DFT results

delafossite CuAlO₂ (R3̄m, no. 166), Ir at the Al position (Ir_{Al}), 1 out of 7 / SevenNet-0 (machine-learned potential) / substitutional energy 6.86 eV
V₆IrNi (Pm3̄, no. 200), Cu at the Ir position (Cu_{Ir}), 1 out of 4 / OFR2 (remark: doubtful: it includes the strain energy of another functional's geometry) / substitutional energy 2.36 eV
LuRhSn (P31m), Ag substituting for Rh (next to 6 Lu and 3 Sn), 1 in 9 / PET-MAD-S 1.6 (machine-learned potential) / substitutional energy 1.13 eV
Zr₃Nb₂MoN₆ (P3m1, no. 156), Ti at the Nb position (Ti_{Nb}) (site 2 of 2), 1 out of 8 / r2SCAN+SOC (remark: doubtful: it includes the strain energy of another functional's geometry) / substitutional energy -0.95 eV
ScHfPd₄Ga₂ (P6̄m2, no. 187), Zr at the Hf position (Zr_{Hf}), 1 out of 4 / DFT-PBEsol / substitutional energy -0.06 eV
In6AlSb7 (Cm), Ge substituting for In (site 4 of 6), 1 in 18 / r2SCAN+rVV10 (remark: doubtful) / substitutional energy 1.29 eV
HfSe₃ (P2₁/m, no. 11), Cr at the Hf position (Cr_{Hf}), 1 out of 8 / r2SCAN+rVV10 / substitutional energy 3.55 eV
IrRhNi2 (P4mm), Mn substituting for Ni (next to 4 Ir and 8 Ni), 1 in 16 / DFT-r2SCAN (remark: doubtful) / substitutional energy -0.90 eV
InGaAlN3 (P63mc), Pb substituting for In, 1 in 8 / r2SCAN+rVV10 / substitutional energy 2.65 eV
Ga₂S₂Se (I4₁md, no. 109), Al at the Ga position (Al_{Ga}), 1 out of 12 / SevenNet-0 (machine-learned potential) / substitutional energy -0.88 eV
Sc4InSnC2 (P-6m2), Nb substituting for Sc (site 1 of 2), 1 in 16 / DFT (LDA) (remark: doubtful: it includes the strain energy of another functional's geometry) / substitutional energy 0.00 eV
Pd₁₂AgSn₃ (P4/mmm, no. 123), Cd at the Sn position (Cd_{Sn}) (site 1 of 2), 1 out of 6 / optPBE-vdW (remark: doubtful: it includes the strain energy of another functional's geometry) / substitutional energy 0.83 eV
TaMnCoGa (F-43m), Fe substituting for Co, 1 in 8 / DFT-HSE06 (remark: doubtful: it includes the strain energy of another functional's geometry) / substitutional energy 1.35 eV
RhIn₅ (Pmma, no. 51), Tl at the In position (Tl_{In}) (site 2 of 4), 1 out of 20 / DFT-PBEsol / substitutional energy 0.11 eV
Mg2Zn3Ga4 (Fmmm), Cu substituting for Ga, 1 in 16 / DFT-HSE06 / substitutional energy -0.16 eV
TaSn₂PtSe₈ (P3m1, no. 156), P at the Se position (P_{Se}) (site 5 of 8), 1 out of 32 / mBEEF (remark: doubtful: it includes the strain energy of another functional's geometry) / substitutional energy 0.95 eV